crystal & symmetry & method & result \\
\hline
RbMgFe2Br8 & P1, #1 & r2SCAN+U+rVV10 & rubidium 4p occupation number per atom 6.0; Rb 4p-band center vs. VBM (occupied states) -10.22 eV; iron 3d occupation number per atom 6.1; Fe 3d-band center vs. VBM (occupied states) -5.11 eV; bromine 4p occupation number per atom 5.6; Br 4p-band center vs. VBM (occupied states) -2.45 eV \\
RbTiNbO5 & Pnma & r2SCAN meta-GGA & oxygen 2p occupation number per atom 4.9; O 2p-band center vs. VBM (occupied states) -1.94 eV \\
double perovskite Ca2CoTeO6 & - & r2SCAN+U & oxygen 2p occupation number per atom 5.2; O 2p-band center vs. VBM (occupied states) -2.78 eV \\
Rb2CdSnSe4 & I-42m, #121 & r2SCAN+rVV10 & tin 5p occupation number per atom 2.1; selenium 4p occupation number per atom 4.9; Se 4p-band center vs. VBM (occupied states) -1.42 eV \\
Mg2HfZn9 & R-3m, #166 & r2SCAN meta-GGA & hafnium 5d occupation number per atom 3.8; centroid of the occupied Hf 5d PDOS (EF = 0) -2.17 eV; zinc 3d occupation number per atom 10; centroid of the occupied Zn 3d PDOS (EF = 0) -8.03 eV \\
AlGePo & R-3m, #166 & r2SCAN+rVV10 & aluminum 3p occupation number per atom 1.8; Al 3p-band center vs. VBM (occupied states) -4.65 eV; germanium 4s occupation number per atom 1.3; Ge 4s-band center vs. VBM (occupied states) -8.98 eV; germanium 4p occupation number per atom 2.8; Ge 4p-band center vs. VBM (occupied states) -3.20 eV \\
Sc2Cr3Si4 & P41212, #92 & r2SCAN meta-GGA & scandium 3d occupation number per atom 2.0; centroid of the occupied Sc 3d PDOS (EF = 0) -2.43 eV; chromium 3d occupation number per atom 5.3; centroid of the occupied Cr 3d PDOS (EF = 0) -2.02 eV; silicon 3p occupation number per atom 3.0; centroid of the occupied Si 3p PDOS (EF = 0) -3.54 eV \\
HgIn2Se3S & P1, #1 & r2SCAN+rVV10 & mercury 5d occupation number per atom 10; Hg 5d-band center vs. VBM (occupied states) -6.29 eV; indium 5s occupation number per atom 1.0; In 5s-band center vs. VBM (occupied states) -5.93 eV; indium 5p occupation number per atom 1.6; selenium 4p occupation number per atom 4.6 \\
MnGaF5 & C2/c, #15 & r2SCAN+U & fluorine 2p occupation number per atom 5.6; F 2p-band center vs. VBM (occupied states) -4.16 eV \\
AgP2O6 & Cmcm, #63 & r2SCAN meta-GGA & silver 4d occupation number per atom 9.4; Ag 4d-band center vs. VBM (occupied states) -2.43 eV; phosphorus 3p occupation number per atom 1.1; P 3p-band center vs. VBM (occupied states) -6.28 eV; oxygen 2p occupation number per atom 5.0; O 2p-band center vs. VBM (occupied states) -3.58 eV \\
TaNbIr2 & P4/mmm, #123 & r2SCAN meta-GGA & tantalum 5d occupation number per atom 3.9; centroid of the occupied Ta 5d PDOS (EF = 0) -2.85 eV; niobium 4d occupation number per atom 4.2; centroid of the occupied Nb 4d PDOS (EF = 0) -2.81 eV; iridium 5d occupation number per atom 7.9; centroid of the occupied Ir 5d PDOS (EF = 0) -3.31 eV \\
Ti5Ta2Co2Zn & P4/mbm, #127 & r2SCAN meta-GGA & zinc 3d occupation number per atom 9.9; centroid of the occupied Zn 3d PDOS (EF = 0) -7.47 eV \\
La6GaTe5 & C2/m, #12 & r2SCAN+rVV10 & gallium 4p occupation number per atom 2.3; centroid of the occupied Ga 4p PDOS (EF = 0) -0.94 eV; tellurium 5s occupation number per atom 1.6; centroid of the occupied Te 5s PDOS (EF = 0) -12.07 eV; tellurium 5p occupation number per atom 4.4; centroid of the occupied Te 5p PDOS (EF = 0) -3.80 eV \\
Ba2Pd12As7 & P-3, #147 & r2SCAN meta-GGA & barium 5p occupation number per atom 6.0; centroid of the occupied Ba 5p PDOS (EF = 0) -13.21 eV; palladium 4d occupation number per atom 9.3; centroid of the occupied Pd 4d PDOS (EF = 0) -3.18 eV; arsenic 4s occupation number per atom 1.7; centroid of the occupied As 4s PDOS (EF = 0) -11.56 eV \\
SrPtAuSn2 & P4/nmm, #129 & r2SCAN meta-GGA & tin 5p occupation number per atom 3.0; centroid of the occupied Sn 5p PDOS (EF = 0) -3.11 eV \\
Zr5Ga3O & P63/mcm & r2SCAN meta-GGA & zirconium 4d occupation number per atom 2.9; centroid of the occupied Zr 4d PDOS (EF = 0) -1.90 eV; gallium 4s occupation number per atom 1.1; centroid of the occupied Ga 4s PDOS (EF = 0) -6.52 eV; gallium 4p occupation number per atom 2.4; centroid of the occupied Ga 4p PDOS (EF = 0) -1.99 eV \\